TiNbW2Al12 (space group Pmmm), +1.5% uniaxial strain along [100], other dimensions held | HSE03 | computed band gap: 0.00 eV
trigonal RuNi3Pt2 (space group P3m1), on the lattice of RuNi3Cu2 | GAM | computed band gap: 0.00 eV
orthorhombic MgHg2Hf3Ti3Ag3 (space group Cmm2), +0.5% uniaxial strain along [010] | GGA-PBEsol | computed band gap: 0.00 eV
tetragonal Hf2Co2Au (space group P4/mbm) | PBEsol+SOC | computed band gap: 0.00 eV
orthorhombic ordered Mg0.5Zn0.5S (space group Pmc21) | HSE06 | computed band gap: 3.87 eV
SnH2F2 (space group C2/c), at 1 GPa | HSE06+D3 (remark: doubtful: it relaxed to a cell whose proportions differ from the given one's by over 8%) | computed band gap: 6.70 eV
Bi4Te4SeS (space group P2/m), -2.25% uniaxial strain along [010] | evGW@r2SCAN | computed band gap: 0.77 eV
In3NAs2 (space group P3m1), at 2 GPa | HSE06 | computed band gap: 0.00 eV
LiCdI3 (space group C2/m) | HSE06+D3(BJ) | computed band gap: 3.55 eV
ZrTaNi2Si4 (space group P4mm) | revTPSS | computed band gap: 0.00 eV
NbAlF3 (space group Pm-3m), on the lattice of NbGaF3 | HSE06 | computed band gap: 0.00 eV
B11 TiAu, -1.6% uniaxial strain along [001] | r2SCAN-L | computed band gap: 0.00 eV
InCuSe (space group R-3m) | N12 | computed band gap: 0.00 eV
SrPbHf2O6 (space group Imm2), -0.75% biaxial strain in the (100) plane | HSE06 | computed band gap: 4.72 eV
Hf2TaSe6 (space group R-3), +1.6% biaxial strain in the (0001) plane, other dimensions held | r2SCAN+D3(BJ) | computed band gap: 0.00 eV
orthorhombic PbSnS2 (space group Amm2) | r2SCAN+rVV10 | computed band gap: 0.75 eV [expt.: PbSnS2 (Pnma): optical gap 1.05 eV]
tetragonal HfTaGe (space group I4/mmm) | HSE12s | computed band gap: 0.00 eV
triclinic C24H16F4I2N2 (space group P-1), +2.4% uniaxial strain along [010], other dimensions held | HSE06+D3(BJ) | computed band gap: 4.22 eV
tetragonal MoPt3Si2 (space group P4/mmm) | HSE06 | computed band gap: 0.00 eV
monoclinic Sb2O5 (space group C2/c) | HSE06 | computed band gap: 2.22 eV [expt.: Sb2O5 (phase not stated): band gap 3.0 eV (anodic passive film on the metal)]
trigonal Mo4IrRhAl6 (space group P-3m1) | r²SCAN | computed band gap: 0.00 eV
tetragonal CsK2MnSe4 (space group I-42m), spins parallel | HSE06 | computed band gap: 1.52 eV
hexagonal BaRh3Sn2 (space group P6/mmm), -3% biaxial strain in the (11-20) plane | r2SCAN+SOC | computed band gap: 0.00 eV
tetragonal ordered GaTe0.5S0.5 (space group P4/mmm), on the lattice of Al2TeS | SCAN | computed band gap: 0.00 eV